* MnSc2HfSe6 in P-31m: r2SCAN+rVV10 volume 23.6 Å³ per atom
* La3Si3Sb in Cmcm: r2SCAN volume 27.1 Å³ per atom